ordered CdTe<sub>0.2</sub>Se<sub>0.8</sub> in P3m1, C interstitial defect by r²SCAN+rVV10 → relaxation volume of one C interstitial -13.9 Å^3, C-induced change in net cell magnetic moment (one atom added) 0.00 μB
β-Mg3As2 in P-3m1, element: H by HSE06 hybrid DFT → average binding energy of interstitial H -0.23 eV, volumetric strain ΔV/V<sub>0</sub> due to filling with H 119 %, calculated bandgap of the H-filled structure 0.87 eV
scheelite LuCrO<sub>4</sub> by r²SCAN+U → magnetic moment per atom 0.00 μB per atom
monoclinic diarsenic triselenide in P2<sub>1</sub>/c, scheme: MBD, parts: layers by HSE06+TS (on r²SCAN+D4's structures) → HSE06+TS exfoliation energy 15.3 meV Å⁻²
Fe<sub>2</sub>Co<sub>3</sub>Ga in P-3m1, neutral Co-site vacancy by r2SCAN meta-GGA → change in net magnetic moment per vacancy -1.05 μB
CdGaAsS in R3m by G0W0@r²SCAN → quasi-particle gap from single-shot GW 1.64 eV
BaCr(PO4)2 in C2/m by r²SCAN+U → average volume per atom 13.2 Å3/atom
KSmSe<sub>2</sub> in R-3m by G0W0@r²SCAN (remark: 4f levels left out) → quasi-particle gap from single-shot GW 3.44 eV
Ho<sub>2</sub>MgTe<sub>4</sub> in Fd-3m by r2SCAN meta-GGA (remark: 4f moments left out) → magnetic moment per atom 0.00 μB per atom
BiInO<sub>4</sub> in P2<sub>1</sub>/c by HSE06+D3 → calculated band-gap energy 1.36 eV
CaYBiSe<sub>4</sub> in Pnma by HSE06 hybrid DFT → average volume per atom 27.6 Å3/atom
La3SnO6 in R-3 by r2SCAN meta-GGA → formation enthalpy -3.13 eV per atom
Fe<sub>4</sub>Rh<sub>3</sub> in R-3m, (11-20) slab by r2SCAN meta-GGA → surface energy γ 2.10 J/m2
Y4RhAg in F-43m by r2SCAN meta-GGA → ρ 6.12 g/cm^3, formation energy with respect to competing phases 3 meV atom⁻¹, cohesive energy E<sub>c</sub> 4.58 eV per atom, DOS at the Fermi level 0.85 per eV per atom
La<sub>3</sub>ZnO in Imma, (1 0 1) slab by r2SCAN meta-GGA (remark: on the LaZn side of (101), next to La and Zn, at a higher saddle than the lowest, with the bond at 1.41 Å) → N<sub>2</sub> dissociation TS energy (r2SCAN) -2.025 eV
barium tellurite in P2<sub>1</sub>/m by G0W0@r²SCAN → calculated direct–fundamental quasiparticle gap difference (G₀W₀, electron–hole interaction neglected) 0.04 eV
Ba9In4 in I4/m by r2SCAN meta-GGA → formation enthalpy -0.40 eV per atom
ThBi<sub>2</sub> in P4/nmm by r²SCAN+rVV10 → formation enthalpy -0.69 eV per atom
Ti<sub>3</sub>Si<sub>2</sub> in P4/mbm, (0 0 1) slab by RPBE (remark: on the Ti side of (001), with the saddle 2.80 eV below the gas) → E<sub>a</sub>(N<sub>2</sub>(g) dissociative adsorption, RPBE) 0.00 eV
ZrSiTe<sub>4</sub> in Cmc2<sub>1</sub> by HSE06 hybrid DFT → calculated band-gap energy 0.72 eV
HgCdPI in Pmma by HSE06 hybrid DFT → calculated direct gap E<sub>g</sub>^dir 2.54 eV, calculated E<sub>g</sub> (with SOC) 2.35 eV
La<sub>5</sub>AsS<sub>4</sub> in C2/m by r²SCAN+rVV10 → magnetic moment per atom 0.00 μB per atom
HgIn<sub>4</sub>Te<sub>3</sub> in P2/c by r²SCAN+rVV10 → magnetic moment per atom 0.00 μB per atom
Ti<sub>3</sub>GeO<sub>8</sub> in Immm by HSE06 hybrid DFT → average volume per atom 10.1 Å3/atom